Calculated properties

Compound  Symmetry  Method  Volume [Å³ per atom]
BiO₂Pb  P6₃/mmc  MACE-MPA-0 (machine-learned potential)  20.3